Computed values

At the HSE06 on r²SCAN geometries level, an O atom (bonded to 2 In, 1 Ga and 1 Zn; 3.42 Å from the defect) at interstitial H (charge -1; as a hydroxyl; nearest metals Ga at 2.3 Å, Zn at 2.4 Å, Zn at 2.7 Å, In at 2.8 Å and Ga at 2.8 Å) in non-crystalline In–Ga–Zn oxide with [In]:[Ga]:[Zn] = 1:3:2 (remark: such values missed their lab check; a learned potential made the glass; metals trap two of the electrons, and in HSE06 such forms are almost never as stable as charge +1; includes a lasting rearrangement of the glass) shows a quadrupole coupling C_Q of ¹⁷O of 3.21 MHz. At the r²SCAN+rVV10 level, a substrate-free HfO2 film 6 cation layers thick, cut parallel to the (001) plane of the antipolar Pbca crystal (Miller indices based on a 10.0 × 5.2 × 5.0 Å unit cell, unpassivated, 2 Y_Hf + 1 V_O per 52 Å² cell, Y in the surface cation layer) (remark: not checked against measurements; the k-mesh can miss a band edge) shows an ionisation energy (face near the dopants) of 5.74 eV, an ionisation energy (far face) of 7.08 eV, an electron affinity (face near the dopants) of 1.82 eV, an electron affinity (far face) of 3.17 eV and a calculated band gap (counting any surface states) of 3.92 eV. At the r²SCAN on HSE06 geometries level, Mg_{Si}-P_{Si} in 4H-silicon carbide (space group P63mc) (4H polytype, charge +1, spin 1, on the quasi-cubic site of Si and the quasi-cubic site of Si, about C1 symmetry, nucleus: C with 3 Si at 1.83 to 1.84 Å and 1 Mg at 2.10 Å, 3.42 Å from the atom with the most spin) shows a net spin on the atom (in its Voronoi cell) of 0.193 electrons. According to r²SCAN+rVV10, Hf0.25Zr0.75O2:Ga (Pca2₁, 6.25% cation-site substitution, 1.56% of O sites vacant for charge balance) (unstressed, a single quasi-random Zr23Hf7Ga2O63 supercell, uniform P reversal in which polar and spacer layers trade places) (remark: not checked against measurements) has a switching barrier of 35.3 meV per formula unit, an energy of the reversed state relative to the start, with the dopants left in place of 22.8 meV per formula unit and a spontaneous polarization (half the charge switched along c) of 43.9 μC/cm². According to DFT (r2SCAN), Be_{In}-P_{In} in zinc blende indium phosphide (charge -1, Cs symmetry, atom: the defect's P, with 4 P as neighbours) (remark: further local modes may be missing; the cell may be too small) has a single-atom (Einstein) wavenumber (stiffest axis, with all other atoms held) of 270 cm-1, a single-atom (Einstein) wavenumber (middle axis, with all other atoms held) of 260 cm-1 and a single-atom (Einstein) wavenumber (softest axis, with all other atoms held) of 239 cm-1. At the r²SCAN+rVV10 level, the reaction O-H* + O-Al(NMe2)2* → (O)2Al(NMe2)* + HNMe2 (later ligand exchange; following O-H* + Al(NMe2)3 → O-Al(NMe2)2* + HNMe2; the grafted Al is bonded to one O and one OH of the surface) on α-Al2O3(0001) bearing 15.3 bridging OH per nm² (hydroxylated) (periodic cell with a 1.37 nm² cross section) shows a H-N distance at the transition state (a bond that the reaction forms) of 1.09 Å, a Al-O distance at the transition state (a bond that the reaction forms) of 2.43 Å, a O-H distance at the transition state (a bond that the reaction breaks) of 1.51 Å and a Al-N distance at the transition state (a bond that the reaction breaks) of 1.96 Å. According to HSE06 on r²SCAN geometries, an O atom (bonded to 1 In and 2 Ga; 3.85 Å from the defect) at interstitial H (charge -1; as a hydroxyl; nearest metals Zn at 2.3 Å, Ga at 2.3 Å, In at 2.5 Å, Ga at 2.8 Å and Ga at 3.0 Å) in non-crystalline In–Ga–Zn oxide with [In]:[Ga]:[Zn] = 1:4:1 (remark: such values missed their lab check; a learned potential made the glass; metals trap two of the electrons, and in HSE06 such forms are almost never as stable as charge +1) has a quadrupole coupling C_Q of ¹⁷O of 5.97 MHz. According to r²SCAN+rVV10//rev-vdW-DF2, the reaction RhCl(PF3)2* → RhCl(PF3)* + PF3* on Rh(111) precovered with 15.9 Zn per nm² (1.57 nm² cell) (remark: the same calculation in rev-vdW-DF2 missed its lab check on clean surfaces' barriers; no saddle was found on the path; the slab's lower magnetic state isn't used) has an energy of the proposed path's top relative to the gas-phase reactant of -1.39 eV and an energy of the proposed path's top less that on the clean surface, both relative to the gas of 2.28 eV. At the one-shot HSE06 on r²SCAN+rVV10 orbitals and geometries level, the 6-cation-layer rutile (P42/mnm) GeO2(110) slab in vacuum (p(2×1), clean surfaces, 2 substitutional La at Ge sites with 1 O vacancy per 36 Å² cell, dopants in the surface cation layer) (remark: not checked against measurements) shows a solution energy (taking up hexagonal La2O3 and giving off rutile GeO2) of -0.512 eV per La. According to optB88-vdW on rev-vdW-DF2 geometries, an ordered monolayer of the amine C10H6F17N (R-NH2 → RNH2*, R = 1H,1H,2H,2H-perfluorodecyl) on bare Ag(111) (remark: not checked against measurements; a small difference, which magnifies errors) has a reaction energy per added molecule (on going from 2.32 to 2.78 per nm², negative if favourable) of -1.9 eV and a reaction energy per added molecule (on going from 2.78 to 3.47 per nm², negative if favourable) of -1.6 eV. According to DD-PBE0 on HSE06 geometries, B on Ga's site next to Mg on Ga's site in wurtzite GaN (space group P63mc) (charge 0, spin 1/2, about C1 symmetry, nucleus: N with 4 Ga at 1.94 to 1.96 Å, 2.97 Å from the atom with the most spin) has an isotropic ¹⁴N hyperfine coupling a of 3.97 MHz, an axial ¹⁴N hyperfine coupling b (A∥ = a + 2b) of 2.64 MHz, a quadrupole coupling eQVzz/h of ¹⁴N of 0.19 MHz and a net spin on the atom (in its Voronoi cell) of 0.046 electrons. At the r²SCAN+rVV10 level, a free-standing Hf0.5Zr0.5O2 slab (parent phase: non-polar orthorhombic Pbcn, orientation: (100), cation layers: 6) (indexed with a = 4.9 Å, b = 5.7 Å, c = 5.2 Å, alternating Hf/Zr layers, coverage of 1 HF per 30 Å² surface cell on each side) (remark: not checked against measurements) shows a mean bond length of F bound to 1 cation (at the surface) of 1.96 Å, a mean Bader charge of F bound to 1 cation (at the surface) of -0.75 e, a mean bond length of O bound to 2 cations (at the surface) of 1.96 Å, a mean Bader charge of O bound to 2 cations (at the surface) of -1.20 e, a mean bond length of O bound to 3 cations (at the surface) of 2.11 Å and a mean Bader charge of O bound to 3 cations (at the surface) of -1.34 e. According to DFT (r2SCAN), the recoil ejection of O from the surface of initially bare cubic TaN(100), then modified (N replaced by O: 7.8 per nm²) (oxygen at the very top of the slab, attached through 2 O–Ta bonds, recoiling perpendicularly outward, 0 K, 0.77 nm² cell) has a mean length of its O-Ta bonds to the surface (before the kick) of 1.94 Å, a Bader charge of the kicked O (before the kick) of -1.12 e and a mean Bader charge of the Ta bonded to it (before the kick) of 2.66 e. According to r²SCAN+rVV10, the band of the Hf-O stretch of OH bonded to Hf (one mode per cell) at the reacting site after the step O-H* + O-Hf(OH)3* → (O)2Hf(OH)2* + H2O (earlier: HfCl4 binds at O-H and loses Cl as HCl, then H2O replaces the grafted group's Cl with OH, releasing HCl (three times)) on hydroxylated m-HfO2(-111) surface (OH coverage: 2.3 nm⁻² terminal, 2.3 nm⁻² bridging) (lateral cell size 1.3 nm²) (remark: the product may have lower forms) has a mean length of the stretching bonds of 1.934 Å and a Cartesian force constant between the bond's two atoms (along the bond) of 24.7 eV/Å². At the HSE06 (partly with r²SCAN force constants) + T-matrix and Boltzmann transport level, the point defect Pt_{i} in 2H-aluminum nitride (neutral defect, directionally averaged) (remark: the same calculation in r2SCAN missed its lab check) shows a threshold defect concentration (lowering the lattice thermal conductivity at 300 K by 10%) of 1.4e+18 cm⁻³ and a threshold defect concentration (lowering the lattice thermal conductivity at 300 K by 50%) of 2.1e+19 cm⁻³. At the DFT (r2SCAN) level, an O atom (bonded to 2 In and 2 Zn; 3.24 Å from the defect) at an O vacancy holding one H (charge -1; as H on metal; the missing O was bonded to 3 In; nearest metals In at 1.8 Å, In at 2.0 Å, In at 3.0 Å, In at 3.5 Å and Zn at 3.5 Å) in a-In-Zn-O (cation ratio In:Zn = 2:1) (remark: such values missed their lab check; a learned potential made the glass; it may ionize in a larger cell; metals trap two of the electrons, and in HSE06 such forms are almost never as stable as charge +1; includes a lasting rearrangement of the glass) shows a quadrupole coupling C_Q of ¹⁷O of 2.26 MHz and a field-gradient asymmetry η of 0.49. At the r²SCAN on r²SCAN+rVV10 geometries level, a free-standing (112) slab of tetragonal (P42/nmc) ZrO2 with 8 cation layers (Miller indices referred to a 3.6 × 3.6 × 5.2 Å cell, 1 HF adsorbed per 37 Å² surface cell on each side) (remark: not checked against measurements; the bare film is only metastable; it may have no barrier to the lower form; only metastable) shows an energy change from the bare film (per HF taken up, negative if favorable) of -2.754 eV. At the r²SCAN + harmonic transition-state theory level, an As3≡Ga• dangling bond near the Al2O3/In0.5Ga0.5As(110) interface (1.2 Å into the In0.5Ga0.5As from interface 1, the upper (110) face of In0.5Ga0.5As against Al2O3, total charge 0, reaction: Ga-H → bare Ga + H in a nearby bond) (remark: one path at one site in one model; the bonds that change differ from those named; an end point may not be fully relaxed; the path dips below its end; only H's modes are counted; no tunnelling; not checked against measurements) shows a kinetic isotope effect on the reverse rate, hydrogen over deuterium (at 125 °C) of 1.9 and a kinetic isotope effect on the reverse rate, hydrogen over deuterium (at 400 °C) of 1.6. At the r²SCAN on r²SCAN+rVV10 geometries level, one triplet O2 molecule in amorphous As2Se3 (at one cell's lowest site, centred 2.79 Å from the nearest atom of the undisturbed glass, closest contact O to As 2.81 Å) (remark: not checked against measurements; a learned potential made the glass; the search can miss sites where the gas takes an electron or reacts) shows a solution energy (from the free gas, negative if bound) of 0.12 eV. At the HSE06 on r²SCAN+rVV10 geometries level, GaN, layered hexagonal, buckling suppressed by constraint, cation-site dopants Ca (25%) and Sn (25%) (fully relaxed, single Ga24Ca12Sn12N48 SQS) (remark: this method missed its lab check) shows a calculated band gap (counting any defect levels) of 1.03 eV. At the DD-PBE0 on HSE06 geometries level, F_{O}-Zr_{La} in hexagonal lanthanum oxide (space group P-3m1) (S = 1/2 center of charge +1 and roughly C1 symmetry, on the O site coordinated by 6 La at 2.73 Å on average) shows a net spin on all the F atoms of 0.00 electrons, a net spin on all the La atoms of 0.26 electrons, a net spin on all the O atoms of 0.42 electrons and a net spin on all the Zr atoms of 0.31 electrons. According to r²SCAN+rVV10//rev-vdW-DF2, SiHI2/C54-TiSi2(111) (Si termination, Br precoverage 8.8 nm⁻²) (simulation cell of 1.36 nm² in the surface plane) (remark: the same calculation in rev-vdW-DF2 missed its lab check on clean surfaces; the surface itself rearranges; the layer rearranges into a lower form than its reference; an adsorbed state may be short-lived; the layer has a lower arrangement that the search missed; the search may have missed a lower arrangement of the layer; may include a further rebuilding of the surface; the layer is metastable) has a formation energy (against HI(g), SiH4(g) and H2(g)) of -0.53 eV and a change in adsorption energy from the clean surface (positive if weaker) of 1.92 eV. At the PW6B95-D3(BJ)//ωB97X-D3(BJ) level, the gas-phase silylation Co(EtCp)2 + SiH4 → Co(EtCp)(SiH3) + EtCpH (EtCpH: 1-ethylcyclopentadiene) (remark: not checked against measurements; the saddle lies below the separated products; part of the path wasn't followed, so the barrier may be higher) shows an activation enthalpy at 298 K (from separated reactants, doublet path) of 131.7 kJ/mol. According to DD-PBE0 on HSE06 geometries, S on C's site next to interstitial H in C (space group Fd-3m) (charge 0, spin 1/2, about Cs symmetry, nucleus: C with 3 C at 1.51 to 1.54 Å and 1 S at 1.78 Å, 1.78 Å from the atom with the most spin) has an isotropic ¹³C hyperfine coupling a of 144 MHz, an axial ¹³C hyperfine coupling b (A∥ = a + 2b) of 9.49 MHz and a net spin on the atom (in its Voronoi cell) of 0.086 electrons. According to G0W0@ωB97X-D3(BJ)//ωB97X-D3(BJ), gaseous Zn(NHMe)2 (name: bis(methylamido)zinc) (remark: not checked against measurements) has a binding energy of occupied level 8 (counted from the highest, with levels of like energy grouped) of 15.5 eV, a binding energy of occupied level 9 (counted from the highest, with levels of like energy grouped) of 16.8 eV, a binding energy of occupied level 10 (counted from the highest, with levels of like energy grouped) of 16.9 eV, a binding energy of occupied level 11 (counted from the highest, with levels of like energy grouped) of 17.3 eV, a binding energy of occupied level 12 (counted from the highest, with levels of like energy grouped) of 21.2 eV and a binding energy of occupied level 13 (counted from the highest, with levels of like energy grouped) of 21.3 eV. According to PBEsol at r²SCAN's lattice, O_{As}-O_{As} in cubic aluminum arsenide (q = +2, C2v) (remark: further local modes may be missing) has a mean distance from O to 3 Al neighbours (for the other of the defect's two O, 64-site cell, one k-point) of 1.921 Å and a mean distance from O to 3 Al neighbours (for one of the defect's two O, 64-site cell, one k-point) of 1.921 Å. At the r²SCAN+rVV10 level, the etch step (*O)Si(OH)3 + H2O(g) → *OH + Si(OH)4(g) (H2O breaking the last Si-O back bond; once the site has reacted with 2 H2O) on amorphous SiO2 with 1.4 free OH per nm² (at the Si that starts bonded to O at 1.62, O at 1.63, O at 1.63 and O at 1.64 Å, whose 1.64 Å bond breaks, 1.45 nm² cell) (remark: one patch of a glass that a learned potential made; one site of one small amorphous model; the surface is metastable, as it has a lower form) shows a zero-point correction to the activation barrier (from the adsorbed state) of -0.10 eV, a zero-point correction to the transition-state energy (relative to the separated reactants) of 0.06 eV, a zero-point correction to the adsorption energy before reaction of 0.16 eV and a zero-point correction to the reaction energy (from the separated reactants to the separated products) of 0.01 eV. At the optB88-vdW on rev-vdW-DF2 geometries level, an ordered monolayer of the phosphonic acid C11H23O3P (R-PO(OH)2 → RPO3H* + ½ H2, R = undec-10-enyl) on bare (100)-oriented TiN surface (4.48 × 10¹⁴ molecules/cm², 2 per cell) (remark: this kind of calculation missed its lab check; such changes were mostly too negative; noisy by about 0.05 eV) shows a change in work function on coating of 0.74 eV. At the optB86b-vdW on r²SCAN geometries level, the point defect Cr_{Si} in Ni2Si (dinickel silicide) (space group Pnma) (remark: not checked against measurements) shows a solution energy (against bulk Cr and bulk Si) of 2.13 eV. At the ωB97M-V/SMD//B3LYP-D4 level, the aqueous cleavage of the Ti-O bond of Ti(OH)3-OTi(OH)3 (a cluster model of TiO2) by two HF (3 further explicit waters, etchant at 1 mol/L, its parts already together, a path on which the metal first binds the new group) (remark: this method missed its lab check; the metal has fewer neighbors than in many solids, so may react far more easily than its film; the metal may hold too few waters; ωB97M-V's barriers on metals are below measured ones; forms with a further bridge, which can be much lower, were left out) shows a Gibbs energy barrier at 25 °C (largest rise from the reactants or any minimum reached first) of 46.4 kJ/mol and a log10 of the Eyring rate per bond in s⁻¹ (25 °C, 1 mol/L of preassociated etchant) of 4.7. According to HSE06 on r²SCAN geometries, 3C-SiC:Pb (F-43m, [Pb] = 1.5×10²¹ cm⁻³, 3.12% of C sites) (periodic neutral impurities, r2SCAN lattice of the undoped host, spin-orbit coupling neglected) (remark: not checked against measurements; the valence band edge is ill-defined) has a calculated mean energy of the second-lowest Pb p level in the gap (above the valence band edge) of 1.14 eV, a calculated bottom of the second-lowest Pb p level in the gap (above the valence band edge) of 1.14 eV, a calculated top of the second-lowest Pb p level in the gap (above the valence band edge) of 1.14 eV, a filling of the second-lowest Pb p level in the gap of 100 % and a share on Pb of the second-lowest Pb p level in the gap of 31 %. At the PBE0-D3(BJ)//ωB97X-D3(BJ) level, the vapor-phase ligand metathesis of TiBr4 with Ga(CH3)3 giving Ti(CH3)Br3 and Ga(CH3)2Br (remark: not checked against measurements) shows a reaction enthalpy at 298 K of -1.7 kJ/mol.